First-principles data

When Sr2NiIrO6 in P21/c is calculated with r2SCAN+U, the largest atomic magnetic moment is 1.71 Bohr magnetons, the μ_0M is 0.00 T and the energetic preference for ferromagnetism over the lowest-lying alternative ordering is -15 meV per magnetic atom.
We ran r2SCAN+rVV10 on Bi₂IrO₅ in #55 and found that its largest atomic magnetic moment is 0.32 Bohr magnetons, its μ_0M is 0.00 T, its absolute spin polarisation at the Fermi level is 0.00 % and its energetic preference for ferromagnetism over the lowest-lying alternative ordering is -11 meV per magnetic atom.
When In₂VAsSe₆ in #11 is calculated with r2SCAN+rVV10 (remark: the magnetic order is undecided), the largest atomic magnetic moment is 1.73 Bohr magnetons, the μ_0M is 0.08 T, the absolute spin polarisation at the Fermi level is 58 % and the energetic preference for ferromagnetism over the lowest-lying alternative ordering is 1 meV per magnetic atom.
We ran r2SCAN+rVV10 on NiHfS₃ in #163 and found that its largest atomic magnetic moment is 1.35 Bohr magnetons, its μ_0M is 0.00 T and its energetic preference for ferromagnetism over the lowest-lying alternative ordering is -124 meV per magnetic atom.
When Ag₂ScRuO₅ in #13 is calculated with r2SCAN, the largest atomic magnetic moment is 1.47 Bohr magnetons and the μ_0M is 0.00 T.
When CaCuO₂ in #141 is calculated with r2SCAN+U (remark: the magnetic order is undecided), the largest atomic magnetic moment is 0.66 Bohr magnetons, the μ_0M is 0.00 T and the energetic preference for ferromagnetism over the lowest-lying alternative ordering is -0.4 meV per magnetic atom. Experiment gives CaCuO2 (P4/mmm) an ordered moment of 0.51 μB (for Cu).
When HfMnSn2 in Pbam is calculated with r2SCAN, the largest atomic magnetic moment is 3.51 Bohr magnetons, the μ_0M is 0.00 T, the absolute spin polarisation at the Fermi level is 0.00 % and the energetic preference for ferromagnetism over the lowest-lying alternative ordering is -30 meV per magnetic atom.
When Fe₆CoGe in #166 is calculated with r2SCAN, the largest atomic magnetic moment is 2.93 Bohr magnetons, the μ_0M is 2.18 T, the absolute spin polarisation at the Fermi level is 37 % and the energetic preference for ferromagnetism over the lowest-lying alternative ordering is 47 meV per magnetic atom.
We ran r2SCAN+U on Mn₃Fe₉O₁₆ in #11 and found that its largest atomic magnetic moment is 3.99 Bohr magnetons, its μ_0M is 0.72 T and its energetic preference for ferromagnetism over the lowest-lying alternative ordering is -178 meV per magnetic atom.
When Er₂Mn₃Si in #166 is calculated with r2SCAN (remark: 4f moments left out), the largest atomic magnetic moment is 3.63 Bohr magnetons, the μ_0M is 0.00 T, the absolute spin polarisation at the Fermi level is 0.00 % and the energetic preference for ferromagnetism over the lowest-lying alternative ordering is -116 meV per magnetic atom.
When MnTe₂ in #227 is calculated with r2SCAN, the largest atomic magnetic moment is 3.68 Bohr magnetons, the μ_0M is 0.43 T, the absolute spin polarisation at the Fermi level is 64 % and the energetic preference for ferromagnetism over the lowest-lying alternative ordering is 47 meV per magnetic atom. Experiment gives MnTe2 (pyrite, Pa-3) an ordered moment of 5 μB (for Mn).
We ran r2SCAN on Cu2ZrO5 in I4/mcm and found that its largest atomic magnetic moment is 0.24 Bohr magnetons, its μ_0M is 0.18 T, its absolute spin polarisation at the Fermi level is 43 % and its energetic preference for ferromagnetism over the lowest-lying alternative ordering is 40 meV per magnetic atom.